Simulation summary

gaseous TaCl3(OiPr)⁻, anion of: trichloro(isopropoxo)tantalum
functional: ωB97M-V//ωB97X-D3(BJ)
remark: spin-contaminated
ground-state spin multiplicity (2S + 1): 1

cleavage of the Si–N bond of the silicon nitride cluster model SiF3-NHSiH3 by HCl in aqueous solution, 3 additional explicit water molecules, 1 M preassociated etchant, associative pathway
functional: ωB97M-V/C-PCM//B3LYP-D4
remark: this method missed its lab check
relative Gibbs energy of the pre-reactive complex (25 °C, separated reactants as zero): 31.9 kJ mol⁻¹
G(TS1) − G(separated reactants) for Si–O formation at 25 °C: 40.7 kJ mol⁻¹
ΔG for forming the first intermediate, an adduct, from the separate reactants at 25 °C: 38.1 kJ mol⁻¹
free energy of the second transition state (2 hydrogen transfers) with respect to the isolated reactants at 25 °C: 41.3 kJ mol⁻¹
free energy of intermediate 2 (an adduct) with respect to the isolated reactants at 25 °C: -7.0 kJ mol⁻¹
Gibbs energy of the third transition state relative to the separated reactants (Si-Cl forms and Si-N breaks, 25 °C): 47.4 kJ/mol

vacancy-compensated Ba-doped Pca2₁ HfO2, Ba on 3.12% of cation sites and vacancies on 1.56% of O sites, +3% biaxial strain relative to the polar phase's (001) plane, lowest-energy orientation for this phase, one Hf31BaO63 SQS cell
functional: DFT-r2SCAN
remark: not checked against measurements
min(apc, bpc, cpc): 4.977 Å
second-longest pseudocubic lattice parameter: 5.184 Å
longest pseudocubic lattice constant: 5.427 Å

asymmetric 43° GB in hcp Ru with (-6 4 2 11) of one grain parallel to (3 -2 -1 -1) of the other
functional: RPBE
remark: not checked against measurements
grain boundary energy: 1.98 J/m2

a-InGaZnO4 (cooling rate 270 K/ps), Zn atom (bonded to 4 O at 1.93 to 2.00 Å), defect-free, melt-quenched sample 7
functional: HSE06 on r2SCAN geometries
remark: such values missed their lab check; a learned potential made the glass
electric quadrupole interaction constant C_Q(⁶⁷Zn): 12.3 MHz

H2S/Re(0001), clean surface, coverage 0.95 per nm², reacted: split into S (on Re) and 2 × H (on Re), 2 S-H bonds opened
functional: r2SCAN+rVV10
remark: this method missed its lab check; other products may be lower
reactive chemisorption energy, gas-phase reference (negative = exothermic): -4.41 eV

theta-TaN [P-6m2, #187], diffusion of Ta-site Ge via Ta vacancies, path: the lowest for long-range travel within one plane
functional: DFT-r2SCAN
remark: a rival form or path lies close; not checked against measurements
migration volume (positive if pressure raises the barrier): 3.8 Å3
∂Em/∂ε_biax in the (001) plane, tensile strain positive: -155 meV/%
min. dE_m/dε over orientations (uniaxial stress ∥ [100], tensile ε > 0): -81 meV/%
maximum strain derivative of the migration barrier over orientations, uniaxial stress along [100] (tensile strain positive): -4 meV/%

otherwise H-terminated Si(001)-(2×1), reaction GeH2(g) → GeH2* (addition to dangling bonds; the Ge atom bridges the two sites) at the two atoms of one dimer (bare Si and bare Si), A = 2.36 nm² per surface cell
functional: r2SCAN+rVV10
remark: one of the step's bonds has already formed
zero-point vibrational energy (ZPVE) correction to the adsorption energy of the reactant before it reacts: 0.10 eV

Al self-diffusion along the coherent interface of Al(111) with Ti-terminated TiN(111), matched at 1:1 surface cells, rotated by 0°, TiN strained by -5.6% and -5.6%
functional: RPBE
remark: the same calculation in r2SCAN missed its lab check; an idealized interface
diffusion barrier of the Al vacancy along [-101]: 0.61 eV
diffusion barrier of the Al vacancy along [1-21]: 0.61 eV

the gas-phase reaction MoO2Br2 + SiCl(OSiH3)3 → MoO(OSi(OSiH3)3)Br2Cl, second reactant: a molecular model of a chloride; surface modeled: silica
functional: ωB97X-D3(BJ)
Hirshfeld charge q_Mo in reactant 1: 0.83 e
internuclear distance of the reacting Si–Cl bond in the second reactant: 2.06 Å
Mayer's bond order for the reacting silicon-chlorine bond in the second-listed reactant: 1.12
reaction-site Si charge in the second reactant from Hirshfeld population analysis: 0.57 e

polar Pca2_1 Hf0.5Zr0.5O2(001) slab between the (110) faces of two iridium electrodes shorted together, 8 cation planes thick, ordered alloy, fcc Ir strained to fit the film, abrupt single-domain model, polarization counted from cubic fluorite, polarized from bottom to top, with one O vacancy in the outermost layer at the top interface, one per 79 Å², neutral cell, planes counted from the interface that the polarization points away from
functional: r2SCAN+rVV10
remark: not checked against measurements
layer-resolved out-of-plane cation–anion polar shift (cation layer 2): 0.30 Å
layer-resolved out-of-plane cation–anion polar shift (cation layer 3): 0.31 Å
layer-resolved out-of-plane cation–anion polar shift (cation layer 4): 0.31 Å
layer-resolved out-of-plane cation–anion polar shift (cation layer 5): 0.31 Å
layer-resolved out-of-plane cation–anion polar shift (cation layer 6): 0.32 Å
layer-resolved out-of-plane cation–anion polar shift (cation layer 7): 0.32 Å

reaction Al(N(CH3)2)(hfac)* → Al(hfac)* + N(CH3)2* on Al-terminated θ-CuAl2(001), hfac: hexafluoroacetylacetonate
functional: optB88-vdW//rev-vdW-DF2
remark: this method puts whole depositions too far uphill
ΔEr (each adsorbed species calculated separately): 1.03 eV

interstitial Mg in Si-rich a-SiN:H (13 at.% H), q = 0 e, averaged over the simulation cells
functional: DFT-r2SCAN
remark: the glass is a bond-switching model
total magnetic moment in the initial state of migration: 0 μB
d_min(Mg–X), X = any atom, migration initial state: 1.90 Å
initial-state strain energy of the glass matrix for migration: 3.89 eV

reaction cyclo[CH2CH2CH2CH2CH2CH]* → cyclo[CH2CH2CH2CH2CHCH]* + H* on Si-terminated C49-TiSi2(021) (axes a < c < b)
functional: harmonic transition-state theory on rev-vdW-DF2
remark: this method missed its lab check on barriers
lg(k_fwd/s⁻¹) at 200 °C: 0.4
lg(k_fwd/s⁻¹) at 300 °C: 2.7
lg(k_fwd/s⁻¹) at 400 °C: 4.2
log10 of the reverse rate constant in s⁻¹ at 300 °C, per site at unit coverages: 4.1

Hf0.5Zr0.5O2 in the tetragonal P42/nmc structure with Mg replacing 3.12% of the cations, charge-balanced by vacancies on 1.56% of the O sites, -3% biaxial strain relative to the polar phase's (001) plane, lowest-energy orientation for this phase, one Zr16Hf15MgO63 SQS cell
functional: r2SCAN+rVV10
remark: not checked against measurements
tr(ε∞)/3: 4.87

hydroxylated wurtzite ZnO(0001) with 5.6 bridging OH/nm², reaction O-ZnEt* + H2O → O-Zn(OH)* + C2H6 (co-reactant's ligand exchange; following O-H* + ZnEt2 → O-ZnEt* + C2H6; the grafted Zn is bonded to one O and one OH of the surface), A = 1.08 nm² per surface cell
functional: transition-state theory on HSE06-D3(BJ)//r2SCAN+rVV10
remark: r2SCAN+rVV10 missed its lab check on barriers; the barrier may be largely the molecule's release from another site; the polar slab has an unscreened field
common logarithm of the rate constant in s⁻¹ for the adsorbed reactant to cross the barrier at 400 °C: 4.9

dissociation step *IrH(CO) → *IrH + *CO on the (111) facet of Ir
functional: harmonic transition-state theory on rev-vdW-DF2
remark: this method missed its lab check on barriers
lg(k_fwd/s⁻¹) at 200 °C: 8.2
lg(k_fwd/s⁻¹) at 300 °C: 9.0
lg(k_fwd/s⁻¹) at 400 °C: 9.5
log10 of the reverse rate constant in s⁻¹ at 300 °C, per site at unit coverages: 10.4

gas-phase dissociative electron attachment e⁻ + Si(CH2tBu)(OMe)3 → Si(OMe)3⁻ + CH2tBu
functional: r2SCAN-D4//ωB97X-D3(BJ)
remark: not checked against measurements
thermochemical threshold Eth(0 K): 2.43 eV

amorphous InZnO_x (In/Zn = 1/1), Zn atom (bonded to 4 O; 1.72 Å from the defect) at an O vacancy (charge 0; the missing O was bonded to 1 In and 3 Zn; nearest metals Zn at 1.5 Å, Zn at 1.7 Å, Zn at 1.7 Å, Zn at 2.7 Å and In at 3.0 Å)
functional: DFT-r2SCAN
remark: such values missed their lab check; a learned potential made the glass; it may ionize in a larger cell; includes a lasting rearrangement of the glass
electric quadrupole interaction constant C_Q(⁶⁷Zn): 31.0 MHz
EFG asymmetry parameter η: 0.46

Si2N2O [Cmc21], O on N's site next to interstitial H, charge -1, spin 1/2, about C1 symmetry, nucleus: Si with 1 H at 1.47 Å, 1 O at 1.66 Å, 2 N at 1.80 to 1.81 Å and 1 Si at 2.48 Å, 2.48 Å from the atom with the most spin
functional: DFT-HSE06
remark: this charge is never the stable one
spin density integrated over the atom's Voronoi cell: 0.163 electrons
site-projected net spin of s character (PAW sphere): 0.001 electrons
net p-electron spin within the atom's projector augmented-wave sphere: 0.036 electrons
integrated d spin density inside the atomic PAW sphere: 0.029 electrons

silylation channel of the gas-phase IrH(CO)4 + SiH4 reaction leading to Ir(SiH3)(CO)4 + H2
functional: ωB97X-D3(BJ)
first reactant's reacting Ir–H bond length: 1.62 Å
Mayer bond order of the first reactant's reacting iridium–hydrogen bond: 0.76
Hirshfeld charge q_Ir in reactant 1: -0.02 e
internuclear distance of the reacting H–Si bond in the second reactant: 1.48 Å
Mayer's bond order for the reacting hydrogen-silicon bond in the second-listed reactant: 0.96

bulk cubic perovskite SrIrO3, unstrained
functional: r2SCAN+rVV10
remark: not checked against measurements
lattice constant a: 3.960 Å

H interstitial in amorphous Ga2O3, 180-atom supercell, sample 7, EF at the CBM, referenced to ½H2
functional: HSE06 (relaxed in HSE06)
remark: a learned potential made the glass; not checked against measurements
formation energy at the most stable site in charge state +1: -0.23 eV
energy of formation at the most favourable site (charge -1, only the hydride included at -1): 0.30 eV

amorphous HfO2 with 6.7×10¹⁴ OH/cm², tetrakis(dimethylamido)hafnium adsorbed on a full inhibitor layer of bis(dimethylamino)dimethylsilane (bound by SiMe2(NMe2)2 + H* → SiC4H12N* + C2H7N; 1.7 per nm²), supercell area 1.19 nm², p_gas = 10 Pa
functional: transition-state theory on r2SCAN+rVV10
remark: not checked against measurements; one patch of a glass that a learned potential made; with estimated vibrations
log10 of the equilibrium fractional coverage by the intact molecule at 250 °C, ignoring reactions: -7.4